First-principles data

Formula  Space group  Case  Functional  Remark  Surface energy [J/m²]  measured
Fe2Pt  I41/amd  (116) surface  r2SCAN  -  2.0  -
Lu3AlO6  R-3  (11-23) surface  r2SCAN  -  1.5  -
OTlZr3  Cmcm, orthorhombic  (131) slab  r2SCAN  -  1.5  -
Co3Fe13  P4/mmm, tetragonal  (100) slab  r2SCAN  -  2.6  -
Zr5VSb2  I4/mcm  (310) surface  r2SCAN  -  1.4  -
In2S4SeSr2  P-3m1, trigonal  (0001) slab  r2SCAN+rVV10  -  0.2  -
V2Mn3Al  Cmmm  (001) surface  r2SCAN  -  2.0  -
AsP3Sn2Zn2  C2, monoclinic  (10-1) slab  r2SCAN  -  0.9  -
Al2S2Se  I4_1md, tetragonal  (100) slab  r2SCAN+rVV10  -  0.7  -
CaCo2P2  I4/mmm, tetragonal  (105) slab  r2SCAN  -  1.2  -
Al7N8Y  Cm, monoclinic  (001) slab  r2SCAN  -  1.7  -
CaNd2ZrN4  Fmm2  (111) surface  r2SCAN  -  1.2  -
Rh2O3(II)-type Al2O3  -  (201) slab  r2SCAN  -  1.7  Al2O3 (phase not stated): mean surface energy = 0.905 J/m² (face)
GaGeLiO4  Imma, orthorhombic  (121) slab  r2SCAN  -  1.3  -
AuGeSc  P6_3mc, hexagonal  (10-13) slab  r2SCAN  -  1.3  -
Na5Pd2Tl5  R-3m  (10-14) surface  r2SCAN  perhaps lowered by a distortion  0.4  -
Ni2SnY2  Immm, orthorhombic  (001) slab, non-spin-polarized  r2SCAN+rVV10  -  1.4  -
Hf4IrOs3  Im-3m, cubic  (111) slab  r2SCAN  -  2.8  -
Bi3Se2Te  P-3m1, trigonal  (0001) slab  r2SCAN+rVV10  -  0.1  -
Ge3SiTi2  C222_1, orthorhombic  (111) slab  r2SCAN  -  1.4  -
Sc3As2S  Immm  (103) surface  r2SCAN  -  0.7  -
GaO4ScZn  R3m, rhombohedral  (0001) slab  r2SCAN+rVV10  -  1.9  -
Mo5W4  I4/mmm, tetragonal  (211) slab  r2SCAN  -  3.5  -
AsFeS  P2_1/c, monoclinic  (11-1) slab, non-spin-polarized  r2SCAN+rVV10  -  1.8  -